First-principles data

compound, symmetry, theory, remark, formation energy per atom [eV per atom]
MgCdMn2Te4, R3m, PBEsol, not the ground state, -0.22
Sr₂ReRhO₆, R3̄, mBEEF, doubtful: it includes the strain energy of another functional's geometry, -2.10